Calculated properties

compound; space group; system; functional; remark; result
amorphous GaZnO_x (Ga/Zn = 1/1); -; "Ga atom (bonded to 4 O; 3.94 Å from the defect) at an O vacancy (charge 0; the missing O was bonded to 1 Ga and 3 Zn; nearest metals Zn at 1.4 Å, Zn at 1.8 Å, Zn at 2.1 Å, Ga at 2.2 Å and Ga at 3.5 Å)"; LAK on r2SCAN geometries; "such values missed their lab check; a learned potential made the glass"; ⁷¹Ga quadrupole coupling C_Q (eQV_zz/h) -14.5 MHz
an O vacancy near the interface of SiO2 on the polar faces of Al0.25Ga0.75N; -; 1.1 Å into the amorphous SiO2 from interface 2, the N face, (000-1), of Al0.25Ga0.75N against SiO2, total charge 0, reaction: Si-Si + H2O → Si-OH + H-Si; RPBE; "one path at one site in one model; the bonds that change differ from those named; an end point may not be fully relaxed; more than one step, with one saddle converged; not checked against measurements"; relative energy of the transition state (zero: separated neutral site and H2O gas molecule) 2.40 eV
cyclo[C(CH2O)CHCHCHCH]* → cyclo[C(CH2)CHCHCHCH]* + O* on Ir(100); -; -; harmonic transition-state theory on r2SCAN+rVV10//rev-vdW-DF2; "the same calculation in rev-vdW-DF2 missed its lab check on barriers; the barrier may be too low, as DFT didn't follow the whole path"; "log10 of the rate constant of the forward reaction in s⁻¹ at 200 °C 2.8; log10 of the rate constant of the forward reaction in s⁻¹ at 300 °C 4.7; log10 of the rate constant of the forward reaction in s⁻¹ at 400 °C 6.0; log10 of the reverse rate constant in s⁻¹ at 300 °C, per site at unit coverages 1.8"
α-cristobalite SiO2(101) at a hydroxyl coverage of 4.9 nm⁻² (one OH per silanol Si); -; reaction O-H* + SiI4 → O-SiI3* + HI (first ligand exchange), 1.63 nm² supercell; HSE06-D3(BJ)//r2SCAN+rVV10 with a ωB97M-V cluster correction; r2SCAN+rVV10 missed its lab check on barriers; "transition-state energy above the adsorbed reactants 1.11 eV; relative energy of the TS (separated reactants = 0) 0.24 eV; reverse activation barrier Ea,r with respect to the adsorbed products 1.46 eV; overall barrier height including desorption, max(Ej − Ei) over all states i and later states j 1.11 eV"
the aqueous conversion of [Cd(H3SiO4)2(H2O)4] (octahedral, singlet, ligand bound by 2 O, protonated at O ×6) to [Cd(H3SiO4)2(H2O)3] (trigonal bipyramidal, singlet, ligand bound by 2 O, protonated at O ×6); -; "balanced by liquid water; ligand, in any protonation state: silicate"; PBE0-D3(BJ)/SMD//B3LYP-D4 with no outer waters; not checked against measurements; standard free energy change ΔG° at 25 °C 6.1 kJ/mol
Aurivillius-phase strontium bismuth tantalum oxide; Cmc21; Al_{Sr} defect; hybrid DFT (HSE06); "a further charge may be stable; this method missed its lab check"; "highest stable charge state 1 e; lowest stable charge state 0.00 e"
clean rhenium (0001) surface; -; ordered monolayer of the amine C8H19N (R-NH2 → RNH2*, R = octyl), surface density 4.36 molecules per nm², 2 in each cell; BEEF-vdW on rev-vdW-DF2 geometries; "this kind of calculation missed its lab check; such changes were mostly too negative"; ΔWF upon coating -2.83 eV
amorphous GaZnO_x (Ga/Zn = 2/1); -; "Ga atom (neighbours O at 1.83, 1.85 and 1.95 Å; H at 1.52 Å; nearest metal Ga at 2.72 Å; 1.52 Å from the defect) at an O vacancy holding one H (charge -1; as H on metal; the missing O was bonded to 3 Ga; nearest metals Ga at 1.6 Å, Ga at 1.7 Å, Ga at 2.2 Å, Zn at 3.3 Å and Ga at 3.5 Å)"; HSE06 ΔSCF on r2SCAN geometries; "not checked against measurements; a learned potential made the glass; metals trap two of the electrons; without the cell's charged background, about 0.2 eV higher per unit of positive charge"; core-electron binding energy shift ΔCEBE of Ga 2p from the Ga mean in the defect-free film -0.55 eV
P penetration TS at CoSi2(111) (Si-terminated); -; 2.0 P atoms per nm², between the lowest-energy surface and subsurface (depth ≤ 2.58 Å) sites; rev-vdW-DF2; the saddle leads to a state with a displaced host atom; "maximum displacement of the host atoms 0.79 Å; elastic strain energy stored in the host lattice 1.82 eV"
MoO2Cl2 on a Ge(100)-(2×1) slab whose dimers each hold one SH and one H, with all SH on the same side of the row; -; molecular adsorbate, areal density 0.78 nm⁻²; r2SCAN+rVV10; -; "closest bonding distance of adsorbate Mo to surface S 2.74 Å; largest adsorption-induced change in Mo-Cl bond length 0.069 Å; largest adsorption-induced change in Mo-O bond length 0.028 Å"
2H-aluminium nitride; -; Ga_{Al}-V_{N} pair, charge +3, atom: Ga with 3 N at 1.86 to 1.87 Å, part of the defect; PBEsol ΔSCF on r2SCAN geometries; such values missed their lab check, which had only other elements; Ga 2p core-level binding energy shift relative to substitutional Ga on the Al site in charge state 0 2.20 eV
hydroxylated α-Al2O3(0001) surface with 15.3 bridging OH groups per nm²; -; "surface O atom (bonded to 2 Al, and to Al of the adsorbate; level with the adsorbate-free surface's top heavy atom; one of 2 alike) beside the adsorbed product of the step O-H* + O-AlEt2* → (O)2AlEt* + C2H6 (earlier: AlEt3 monomer binds at O-H and loses Et as C2H6), surface concentration Γ = 0.73 nm⁻²"; PBEsol ΔSCF on r2SCAN+rVV10 geometries; "its lab check passed, but had no case like this; the product may have lower forms"; "binding energy Eb of the oxygen 1s level with respect to the vacuum level of the surface without adsorbates (calibrated to one measured line) 534.16 eV; O 1s CLS relative to the substrate component -0.18 eV"